Compound & Case & Method & ²⁷Al C_Q [MHz] & net unpaired spin inside the atomic Voronoi polyhedron [electrons] \\
\hline
aluminum nitride & substitutional B impurity at the Al site adjacent to a substitutional Mg impurity at the Al site, charge 0, spin 1/2, about Cs symmetry, nucleus: Al with 4 N at 1.87 to 1.90 Å, 1.9 Å from the atom with the most spin & r2SCAN on HSE06 geometries & 4.47 & 0.000 \\